Simulation summary

gaseous AlF3(C2H4), name: (ethylene)trifluoroaluminium | binary-encounter-Bethe (BEB) theory on Hartree-Fock orbitals with an ωB97M-V threshold (remark: not checked against measurements) | total cross section for ionization by electron impact at 200 eV: 8.06 Å² | total cross section for ionization by electron impact at 500 eV: 5.13 Å² | total cross section for ionization by electron impact at 1000 eV: 3.22 Å²
dissociation of adsorbed HBr into adsorbed Br and H on Si-terminated NbSi2(10-12) | harmonic transition-state theory on rev-vdW-DF2 (remark: this method missed its lab check on barriers; the saddle is mainly another motion than the bond's breaking) | log10 of the forward rate constant in s⁻¹ at 200 °C: 11.6 | log10 of the forward rate constant in s⁻¹ at 300 °C: 11.7 | log10 of the forward rate constant in s⁻¹ at 400 °C: 11.8 | log10 of the reverse rate coefficient in s⁻¹ per surface site at 300 °C, for unit coverages of the reacting species: -2.4 | log10 of the reactive uptake coefficient per gas-surface collision at T = 300 °C: -0.7
gas-phase silyl-transfer TS leading from the reactants TiBr4 and Si2H6 to the products Ti(SiH3)Br3 and SiH3Br, singlet pathway | ωB97X-D3(BJ) | Si-Br distance (forming bond): 2.45 angstrom | Si–Br Mayer bond order (forming bond): 0.67
wurtzite AlN, H interstitial (H_i), most stable configuration of each charge state | DFT-HSE06 (remark: not checked against measurements) | CTL (+1/-1) referenced to the valence band edge, cell volume changed hydrostatically by -1.5%: 3.213 eV | CTL (+1/-1) referenced to the valence band edge, cell volume changed hydrostatically by +1.5%: 3.242 eV | (+1/-1) charge transition level above the VBM at -2% biaxial strain in the (001) plane: 3.326 eV | (+1/-1) charge transition level above the VBM at +2% biaxial strain in the (001) plane: 3.101 eV | Fermi level above EV at which the stable charge state changes between +1 and -1, at -1% strain under uniaxial stress along [100]: 3.253 eV | Fermi level above EV at which the stable charge state changes between +1 and -1, at +1% strain under uniaxial stress along [100]: 3.205 eV
polar orthorhombic (Pca2_1) HfO2, Sn on 6.25% of cation sites, uncompensated O vacancies on 1.56% of O sites, unstressed, a single quasi-random Hf30Sn2O63 supercell, uniform P reversal in which polar and spacer layers trade places | r²SCAN+rVV10 (remark: not checked against measurements) | ferroelectric switching barrier: 78.9 meV per formula unit | energy difference between the reversed and initial states at fixed dopant positions: 19.4 meV per formula unit | ½ΔP on switching, c-axis component: 50.7 μC/cm²
gaseous SnF(OH), name: fluoro(hydroxo)tin | binary-encounter-Bethe (BEB) theory on Hartree-Fock orbitals with an ωB97M-V threshold (remark: not checked against measurements) | maximum total EI cross section: 6.09 Å² | energy of the electron-impact ionisation cross-section maximum: 84 eV
interstitial molecular O2 in low-density amorphous InGaZnO4 (ρ = 5.24 g/cm³) | HSE06 (relaxed in HSE06) (remark: a learned potential made the glass; not checked against measurements, and a related check on crystals missed) | standard deviation of the transition level ε(0/-2) over void-adjacent sites: 0.18 eV
TiB2 (P6/mmm, #191) | DFT-r2SCAN | formation energy per atom: -1.12 eV atom⁻¹ [experimental value: formation enthalpy = -304.2 kJ/mol (298 K, nitrogen equilibrium measurements)]